Simulation summary

When a lithium interstitial in LiBeP [P4/nmm, tetragonal] (defect formation energy minimized over growth conditions) is calculated with r2SCAN with HSE06 band edges, the formation energy with Fermi level in mid gap is 1.13 eV.
When interstitial H in HgCd2Te3 [Cmc21] (in the growth that favours it most) is calculated with r2SCAN+rVV10 with HSE06 band edges (remark: further charges may be stable), the formation energy with Fermi level in mid gap is 1.56 eV.